gaseous ZrCl3 (name: zirconium trichloride) was studied in binary-encounter-Bethe (BEB) theory on Hartree-Fock orbitals with an ωB97M-V threshold (remark: not checked against measurements; Hartree-Fock's electronic state may differ from DFT's), where its electron-impact ionization rate constant (Maxwellian EEDF, T_e = 2 eV) equals 3.4e-16 m³/s, its electron-impact ionization rate constant (Maxwellian EEDF, T_e = 3 eV) equals 2.7e-15 m³/s, its electron-impact ionization rate constant (Maxwellian EEDF, T_e = 5 eV) equals 1.8e-14 m³/s and its electron-impact ionization rate constant (Maxwellian EEDF, T_e = 10 eV) equals 9.3e-14 m³/s.
gaseous PMe2(NEt2) (name: (diethylamino)dimethylphosphine) was studied in binary-encounter-Bethe (BEB) theory on Hartree-Fock orbitals with an ωB97M-V threshold (remark: not checked against measurements), where its electron-impact ionization rate constant (Maxwellian EEDF, T_e = 2 eV) equals 8.2e-16 m³/s, its electron-impact ionization rate constant (Maxwellian EEDF, T_e = 3 eV) equals 5.3e-15 m³/s, its electron-impact ionization rate constant (Maxwellian EEDF, T_e = 5 eV) equals 3.1e-14 m³/s and its electron-impact ionization rate constant (Maxwellian EEDF, T_e = 10 eV) equals 1.5e-13 m³/s.
Within binary-encounter-Bethe (BEB) theory on Hartree-Fock orbitals with an ωB97M-V threshold, gaseous IrOF3 (name: trifluorooxoiridium) (remark: not checked against measurements; Hartree-Fock's electronic state may differ from DFT's) is found to have an electron-impact ionization rate constant (Maxwellian EEDF, T_e = 2 eV) of 2.9e-17 m³/s, an electron-impact ionization rate constant (Maxwellian EEDF, T_e = 3 eV) of 3.8e-16 m³/s, an electron-impact ionization rate constant (Maxwellian EEDF, T_e = 5 eV) of 4e-15 m³/s and an electron-impact ionization rate constant (Maxwellian EEDF, T_e = 10 eV) of 3.2e-14 m³/s.
gaseous CuCp(thf) (name: (cyclopentadienyl)(tetrahydrofuran)copper) was studied in binary-encounter-Bethe (BEB) theory on Hartree-Fock orbitals with an ωB97M-V threshold (remark: not checked against measurements; Hartree-Fock's electronic state may differ from DFT's), where its electron-impact ionization rate constant (Maxwellian EEDF, T_e = 2 eV) equals 1.7e-15 m³/s, its electron-impact ionization rate constant (Maxwellian EEDF, T_e = 3 eV) equals 8.1e-15 m³/s, its electron-impact ionization rate constant (Maxwellian EEDF, T_e = 5 eV) equals 3.8e-14 m³/s and its electron-impact ionization rate constant (Maxwellian EEDF, T_e = 10 eV) equals 1.7e-13 m³/s.
gaseous Ir(Me-amd)(CO)2 (name: dicarbonyl(N,N'-dimethylacetamidinato)iridium) was studied in binary-encounter-Bethe (BEB) theory on Hartree-Fock orbitals with an ωB97M-V threshold (remark: not checked against measurements; Hartree-Fock's electronic state may differ from DFT's), where its electron-impact ionization rate constant (Maxwellian EEDF, T_e = 2 eV) equals 8.6e-16 m³/s, its electron-impact ionization rate constant (Maxwellian EEDF, T_e = 3 eV) equals 5.5e-15 m³/s, its electron-impact ionization rate constant (Maxwellian EEDF, T_e = 5 eV) equals 3.1e-14 m³/s and its electron-impact ionization rate constant (Maxwellian EEDF, T_e = 10 eV) equals 1.6e-13 m³/s.
Within binary-encounter-Bethe (BEB) theory on Hartree-Fock orbitals with an ωB97M-V threshold, gaseous In(CF3) (name: (trifluoromethyl)indium) (remark: not checked against measurements) is found to have an electron-impact ionization rate constant (Maxwellian EEDF, T_e = 2 eV) of 2.8e-16 m³/s, an electron-impact ionization rate constant (Maxwellian EEDF, T_e = 3 eV) of 1.7e-15 m³/s, an electron-impact ionization rate constant (Maxwellian EEDF, T_e = 5 eV) of 9.4e-15 m³/s and an electron-impact ionization rate constant (Maxwellian EEDF, T_e = 10 eV) of 4.7e-14 m³/s.
Within binary-encounter-Bethe (BEB) theory on Hartree-Fock orbitals with an ωB97M-V threshold, gaseous CuI (name: copper monoiodide) (remark: not checked against measurements; its ionization threshold is unsure; Hartree-Fock's electronic state may differ from DFT's) is found to have an electron-impact ionization rate constant (Maxwellian EEDF, T_e = 2 eV) of 8.3e-16 m³/s, an electron-impact ionization rate constant (Maxwellian EEDF, T_e = 3 eV) of 4.9e-15 m³/s, an electron-impact ionization rate constant (Maxwellian EEDF, T_e = 5 eV) of 2.3e-14 m³/s and an electron-impact ionization rate constant (Maxwellian EEDF, T_e = 10 eV) of 8.9e-14 m³/s.
gaseous CoH2F (name: fluorodihydridocobalt) was studied in binary-encounter-Bethe (BEB) theory on Hartree-Fock orbitals with an ωB97M-V threshold (remark: not checked against measurements; its ionization threshold is unsure; Hartree-Fock's electronic state may differ from DFT's; a ground state's spin is unsure; a species has a lower, rearranged form), where its electron-impact ionization rate constant (Maxwellian EEDF, T_e = 2 eV) equals 7.1e-17 m³/s, its electron-impact ionization rate constant (Maxwellian EEDF, T_e = 3 eV) equals 6.5e-16 m³/s, its electron-impact ionization rate constant (Maxwellian EEDF, T_e = 5 eV) equals 4.8e-15 m³/s and its electron-impact ionization rate constant (Maxwellian EEDF, T_e = 10 eV) equals 2.8e-14 m³/s.
gaseous Mo(CNMe) (name: (methyl isocyanide)molybdenum) was studied in binary-encounter-Bethe (BEB) theory on Hartree-Fock orbitals with an ωB97M-V threshold (remark: not checked against measurements; Hartree-Fock's electronic state may differ from DFT's; a ground state's spin is unsure), where its electron-impact ionization rate constant (Maxwellian EEDF, T_e = 2 eV) equals 1.3e-15 m³/s, its electron-impact ionization rate constant (Maxwellian EEDF, T_e = 3 eV) equals 6.4e-15 m³/s, its electron-impact ionization rate constant (Maxwellian EEDF, T_e = 5 eV) equals 2.8e-14 m³/s and its electron-impact ionization rate constant (Maxwellian EEDF, T_e = 10 eV) equals 1.1e-13 m³/s.
Within binary-encounter-Bethe (BEB) theory on Hartree-Fock orbitals with an ωB97M-V threshold, gaseous CHFBrI (name: bromofluoroiodomethane) (remark: not checked against measurements) is found to have an electron-impact ionization rate constant (Maxwellian EEDF, T_e = 2 eV) of 3.9e-16 m³/s, an electron-impact ionization rate constant (Maxwellian EEDF, T_e = 3 eV) of 3.1e-15 m³/s, an electron-impact ionization rate constant (Maxwellian EEDF, T_e = 5 eV) of 1.9e-14 m³/s and an electron-impact ionization rate constant (Maxwellian EEDF, T_e = 10 eV) of 8.9e-14 m³/s.
gaseous Rh(CO)(NH3) (name: ammine(carbonyl)rhodium) was studied in binary-encounter-Bethe (BEB) theory on Hartree-Fock orbitals with an ωB97M-V threshold (remark: not checked against measurements; Hartree-Fock's electronic state may differ from DFT's), where its electron-impact ionization rate constant (Maxwellian EEDF, T_e = 2 eV) equals 8.2e-16 m³/s, its electron-impact ionization rate constant (Maxwellian EEDF, T_e = 3 eV) equals 4.4e-15 m³/s, its electron-impact ionization rate constant (Maxwellian EEDF, T_e = 5 eV) equals 2.1e-14 m³/s and its electron-impact ionization rate constant (Maxwellian EEDF, T_e = 10 eV) equals 8.9e-14 m³/s.
gaseous SeH(OEt) (name: ethoxohydridoselenium) was studied in binary-encounter-Bethe (BEB) theory on Hartree-Fock orbitals with an ωB97M-V threshold (remark: not checked against measurements), where its electron-impact ionization rate constant (Maxwellian EEDF, T_e = 2 eV) equals 3.4e-16 m³/s, its electron-impact ionization rate constant (Maxwellian EEDF, T_e = 3 eV) equals 2.5e-15 m³/s, its electron-impact ionization rate constant (Maxwellian EEDF, T_e = 5 eV) equals 1.5e-14 m³/s and its electron-impact ionization rate constant (Maxwellian EEDF, T_e = 10 eV) equals 7.6e-14 m³/s.
Within binary-encounter-Bethe (BEB) theory on Hartree-Fock orbitals with an ωB97M-V threshold, gaseous ZnEt2(OH2) (name: aquadiethylzinc) (remark: not checked against measurements) is found to have an electron-impact ionization rate constant (Maxwellian EEDF, T_e = 2 eV) of 5.4e-16 m³/s, an electron-impact ionization rate constant (Maxwellian EEDF, T_e = 3 eV) of 3.7e-15 m³/s, an electron-impact ionization rate constant (Maxwellian EEDF, T_e = 5 eV) of 2.2e-14 m³/s and an electron-impact ionization rate constant (Maxwellian EEDF, T_e = 10 eV) of 1.1e-13 m³/s.
Within binary-encounter-Bethe (BEB) theory on Hartree-Fock orbitals with an ωB97M-V threshold, gaseous AlCl2(NC4H8) (name: dichloro(pyrrolidino)aluminium) (remark: not checked against measurements) is found to have an electron-impact ionization rate constant (Maxwellian EEDF, T_e = 2 eV) of 4.1e-16 m³/s, an electron-impact ionization rate constant (Maxwellian EEDF, T_e = 3 eV) of 3.5e-15 m³/s, an electron-impact ionization rate constant (Maxwellian EEDF, T_e = 5 eV) of 2.4e-14 m³/s and an electron-impact ionization rate constant (Maxwellian EEDF, T_e = 10 eV) of 1.3e-13 m³/s.
Within binary-encounter-Bethe (BEB) theory on Hartree-Fock orbitals with an ωB97M-V threshold, gaseous Os(OH)3 (name: trihydroxoosmium) (remark: not checked against measurements; Hartree-Fock's electronic state may differ from DFT's) is found to have an electron-impact ionization rate constant (Maxwellian EEDF, T_e = 2 eV) of 2.9e-16 m³/s, an electron-impact ionization rate constant (Maxwellian EEDF, T_e = 3 eV) of 2.1e-15 m³/s, an electron-impact ionization rate constant (Maxwellian EEDF, T_e = 5 eV) of 1.3e-14 m³/s and an electron-impact ionization rate constant (Maxwellian EEDF, T_e = 10 eV) of 6.7e-14 m³/s.
Within binary-encounter-Bethe (BEB) theory on Hartree-Fock orbitals with an ωB97M-V threshold, gaseous Ge(dmamp)2 (name: bis(1-dimethylamino-2-methyl-2-propoxo)germanium) (remark: not checked against measurements) is found to have an electron-impact ionization rate constant (Maxwellian EEDF, T_e = 2 eV) of 1.3e-15 m³/s, an electron-impact ionization rate constant (Maxwellian EEDF, T_e = 3 eV) of 8.2e-15 m³/s, an electron-impact ionization rate constant (Maxwellian EEDF, T_e = 5 eV) of 5.1e-14 m³/s and an electron-impact ionization rate constant (Maxwellian EEDF, T_e = 10 eV) of 2.7e-13 m³/s.